{"compound": "L12 MnNi3", "space_group": "#221", "system": "Ni-site Nb, 1 in 24", "method": "DFT-PBEsol", "remark": "doubtful", "net magnetic moment of the simulation cell (spin only) [μ_B]": 34.78}
{"compound": "(100)-oriented CrMnSb2O8 surface", "space_group": "#65", "system": "9.6 Å film", "method": "r2SCAN+rVV10", "remark": "not the ground state", "near-Fermi-level density of states (DOS, window half-width ≈ 0.2 eV) [states/eV per atom]": 0.273, "spin polarisation in the vicinity of the Fermi level [%]": 63.79, "maximum local spin moment [μ_B]": 3.545}
{"compound": "Mg4Pt2Ga3", "system": "(100) slab, about 14 Å thick (on the ordered crystal's own axes), with Al for the outermost Mg", "method": "rVV10", "electron work function [eV]": 4.24}
{"compound": "PtCu4Ga", "space_group": "P-3m1", "method": "SevenNet-l3i5 (machine-learned potential)", "E_f [eV/atom]": -0.16}
{"compound": "Sr7H12Br2", "space_group": "P-6", "system": "Cl substituting for Br (15-fold site), 1 in 6", "method": "DFT-HSE06", "calculated widest gap in the density of states around EF [eV]": 4.807, "calculated HOMO-LUMO gap [eV]": 4.807}
{"compound": "(001)-oriented ordered Hf0.8Zr0.2C surface", "space_group": "#87", "system": "9.2 Å film", "method": "DFT-HSE06", "remark": "doubtful: it includes the strain energy of another functional's geometry", "γ_surf [J/m^2]": 1.86}
{"compound": "In7P4Sb3", "space_group": "#1", "system": "neutral antisite Sb on the P sublattice (site 4 of 4), 28-atom cell, from the pure elements", "method": "DFT-HSE06", "remark": "doubtful: it includes the strain energy of another functional's geometry", "E_f [eV]": 0.25}
{"compound": "La6C2BiSb", "space_group": "Fm-3m", "method": "DFT-HSE06", "E_f [eV/atom]": -0.64}
{"compound": "Ga2AlP2As", "space_group": "#156", "system": "neutral antisite P on the As sublattice (next to 1 Al and 3 Ga), 36-atom cell, from the pure elements", "method": "DFT-r2SCAN", "E_f [eV]": -0.20}
{"compound": "Hf2TiGe2", "space_group": "#127", "method": "r2SCAN+SOC", "near-Fermi-level density of states (DOS, window half-width ≈ 0.2 eV) [states/eV per atom]": 0.717}
{"compound": "Ba2HgO2Br2", "space_group": "#12", "method": "DFT-HSE06", "cell volume per atom [Å³ per atom]": 26.8}
{"compound": "CaYZn4", "space_group": "Immm", "method": "DFT-HSE06", "calculated band gap [eV]": 0.00}
{"compound": "(100)-oriented ThAu2Si2 surface", "space_group": "#139", "system": "4.3 Å film", "method": "DFT-PBEsol", "electron work function [eV]": 4.32}
{"compound": "Ga6Al2P3As5", "space_group": "#6", "method": "mBEEF", "calculated widest gap in the density of states around EF [eV]": 1.585, "calculated HOMO-LUMO gap [eV]": 1.585}
{"compound": "ilmenite-type LiNbO3", "space_group": "R-3", "system": "Pd substituting for Li, 1 in 8", "method": "DFT-PBEsol", "energy of substitution [eV]": 5.06}
{"compound": "(11-20)-oriented In3Al2N4As surface", "space_group": "#160", "system": "7.0 Å film", "method": "PET-MAD-S 1.6 (machine-learned potential)", "γ_surf [J/m^2]": 0.98}
{"compound": "InAl3P3As", "space_group": "Cm", "system": "(010) surface, 6.0 Å film", "method": "DFT-PBEsol", "γ_surf [J/m^2]": 0.91}
{"compound": "TiCo", "space_group": "#62", "method": "BEEF-vdW", "near-Fermi-level density of states (DOS, window half-width ≈ 0.4 eV) [states/eV per atom]": 0.875}
{"compound": "9R-BaRuO3", "space_group": "#166", "system": "Ru-site Cd (site 2 of 2), 1 in 6", "method": "DFT-PBEsol", "near-Fermi-level density of states (DOS, window half-width ≈ 0.4 eV) [states/eV per atom]": 0.603}
{"compound": "stannite-type Cu2ZnGeS4", "system": "Ge-site Co, 1 in 4", "method": "AM05", "remark": "doubtful: the moment doesn't fit the electron count, so bands are partly filled on this k-mesh", "calculated HOMO-LUMO gap [eV]": 0.000}
{"compound": "Y4Lu4C3N", "space_group": "#12", "method": "DFT-r2SCAN", "cell volume per atom [Å³ per atom]": 21.2}
{"compound": "ordered Ba0.5Sr0.25Ca0.25", "space_group": "#8", "system": "Ca-site Hf, 1 in 9", "method": "DFT-r2SCAN", "remark": "doubtful: it includes the strain energy of another functional's geometry", "energy of substitution [eV]": 3.06}
{"compound": "TiMo7N8", "space_group": "#187", "system": "N-site C (site 4 of 4), 3.12% C", "method": "DFT-r2SCAN", "unit-cell parameter a [Å]": 2.849, "cell parameter along the c axis [Å]": 22.69, "mean distance between the dopant and its 6 nearest neighbours [Å]": 2.136, "volumetric strain based on volume per atom [%]": 0.261}
{"compound": "ordered Ag8Si0.5Ge0.5", "space_group": "#12", "method": "DFT (LDA)", "remark": "doubtful", "near-Fermi-level density of states (DOS, window half-width ≈ 0.4 eV) [states/eV per atom]": 0.269}